Computed values

Calculations on La2Pt8As (Amm2) with r²SCAN yield an interband ε2 (3 eV) of 14 and an interband ε2 (5 eV) of 7.4. Calculations on CoNdSb3 (No. 57) with r²SCAN yield a mean Bader basin volume (Nd) of 20.8 Å³, a mean Bader basin volume (Co) of 13.5 Å³ and a mean Bader basin volume (Sb) of 28.2 Å³. With r2SCAN+SOC, we obtain for AgLiSb2Se4 (No. 10) a r2SCAN gap with the coupling of 0.10 eV. With r²SCAN, we obtain for Al3CoLu2 (No. 194) a bulk modulus of 97 GPa. With r2SCAN+rVV10, we obtain for C24H16Cl4Cu2FeN8 (No. 2) a volume of 11 Å³/atom. Calculations on Al11FeLa (No. 12) with r²SCAN yield a bulk modulus of 86 GPa. With r²SCAN, we obtain for Fe3Si2Ti (No. 164) an electron mass (in the ab plane) of 2.0 m_e and an electron mass (along c) of 4.2 m_e. With r²SCAN, we obtain for Ag6AlMg8 (No. 148) a volume of 20 Å³/atom.